Simulation summary

With r²SCAN, we obtain for F on O's site next to a vacancy of O in ZrSiO4 (I41/amd) (charge -1) (remark: such values missed their lab check) an O 1s binding-energy shift from the defect-free crystal in the initial-state approximation (average of 2 atoms 4.1 Å from the defect center) of -0.41 eV, an initial-state chemical shift of the oxygen 1s binding energy for one atom 5.3 Å from the centre of the defect, referenced to the perfect lattice of -0.84 eV, an initial-state chemical shift of the oxygen 1s binding energy for one atom 5.4 Å from the centre of the defect, referenced to the perfect lattice of -0.60 eV and an initial-state chemical shift of the oxygen 1s binding energy for one atom 5.9 Å from the centre of the defect, referenced to the perfect lattice of -0.41 eV.
With r²SCAN, we obtain for a defect pair of Ge incorporated on the La sublattice and Al incorporated on the La sublattice in hexagonal La2O3 (charge state -3) (remark: such values missed their lab check) an O 1s BE shift vs. defect-free bulk in the initial-state approximation (single atom 3.6 Å from the defect centre, higher-valued of 2 environments at this distance) of -0.42 eV, an initial-state O 1s ΔBE referenced to the defect-free host (1 atom, distance to defect center 3.7 Å, algebraic minimum over 2 nonequivalent sites at that distance) of -0.58 eV, an O 1s BE shift vs. defect-free bulk in the initial-state approximation (single atom 3.7 Å from the defect centre, higher-valued of 2 environments at this distance) of -0.10 eV, an initial-state chemical shift of the oxygen 1s binding energy for one atom 4.1 Å from the centre of the defect, referenced to the perfect lattice of 0.25 eV and an O 1s binding-energy shift from the defect-free crystal in the initial-state approximation (average of 2 atoms 5.0 Å from the defect center) of -0.53 eV.
With r²SCAN, we obtain for a defect pair of Si incorporated on the Zr sublattice and Cl incorporated on the O sublattice in baddeleyite (ZrO2) (defect charge +1, O site with CN = 3, host d(O–Zr) = 2.05–2.16 Å) (remark: such values missed their lab check) an initial-state O 1s ΔBE referenced to the defect-free host (1 atom, distance to defect center 2.0 Å, algebraic minimum over 2 nonequivalent sites at that distance) of 0.27 eV, an O 1s BE shift vs. defect-free bulk in the initial-state approximation (single atom 2.0 Å from the defect centre, higher-valued of 2 environments at this distance) of 0.35 eV, an initial-state chemical shift of the oxygen 1s binding energy for one atom 2.1 Å from the centre of the defect, referenced to the perfect lattice of 0.12 eV, an initial-state chemical shift of the oxygen 1s binding energy for one atom 2.2 Å from the centre of the defect, referenced to the perfect lattice of 0.10 eV, an initial-state chemical shift of the oxygen 1s binding energy for one atom 2.8 Å from the centre of the defect, referenced to the perfect lattice of -0.46 eV and an initial-state chemical shift of the oxygen 1s binding energy for one atom 2.9 Å from the centre of the defect, referenced to the perfect lattice of 0.59 eV.